Compound & Symmetry & System & Functional & Electrical resistivity at 300 K [μΩ cm] & expt. \\
\hline
body-centered cubic Mo & - & +1.6% equibiaxial strain in (110), other strain components zero & DFT (r2SCAN) & 6.2 & unstrained Mo (Im-3m): resistivity = 5.3 μΩ cm (295 K, bulk pure metal) \\
ScIn3 & I4/mmm & on the lattice of YIn3 & DFT-PBEsol & 20.4 & - \\
tantalum hafnium molybdenum phosphide (TaHfMo₂P₄) & Amm2, no. 38 & - & DFT-PBEsol & 27.8 & - \\
calcium zinc aluminum silicide (CaZn₂AlSi) & Imm2, no. 44 & - & DFT-PBEsol & 11.3 & - \\